Computed values

compound & symmetry & system & theory & result \\
\hline
hexagonal barium palladium arsenide (BaPdAs) & P-6m2, no. 187 & (11-20) surface, film thickness 8.6 Å & PBEsol+SOC & surface energy 0.90 J/m2 \\
hexagonal Zr2Zn2GaAl intermetallic & P-6m2, no. 187 & (11-20) surface, film thickness 6.4 Å & r2SCAN & density of states within about 0.2 eV of the Fermi level 0.775 states/eV per atom \\